* ruthenium monoaluminide in Pm-3m, cubic, Zn replacing Ru: PBEsol (remark: not checked against measurements) ΔEf relative to the most stable Zn site (Ru-rich limit set by E_f = 0 for a native defect) 0.90 eV, ΔEf relative to the most stable Zn site (Al-rich limit set by E_f = 0 for a native defect) 0.00 eV, formation energy above that of the most favorable Zn site, for chemical potentials at the middle of their allowed range 0.00 eV
* titanium disilicide in Fddd, orthorhombic, Zn replacing Si, axes labelled so that c > b > a: PBEsol (remark: not checked against measurements) ΔEf relative to the most stable Zn site (Ti-rich limit set by E_f = 0 for a native defect) 0.00 eV, ΔEf relative to the most stable Zn site (Si-rich limit set by E_f = 0 for a native defect) 2.01 eV, formation energy above that of the most favorable Zn site, for chemical potentials at the middle of their allowed range 0.00 eV